Na$_2$W$_2$O$_7$ [Ima2]
functional: r²SCAN, of the electrons alone, at long wavelengths
birefringence: 0.162
refractive index: 2.063

NiHfSi$_2$O$_7$ [C2], temperature: 300
functional: Boltzmann equation in r²SCAN+U
remark: without scattering by spins
mean lattice thermal conductivity at 300 K by the Boltzmann equation in r2SCAN+U: 3.63 W/(m K)
lattice thermal conductivity in r2SCAN+U at 300 K in the worst direction: 3.20 W/(m K)
ratio of the best direction's lattice thermal conductivity to the worst's at 300 K by the Boltzmann equation in r2SCAN+U: 1.19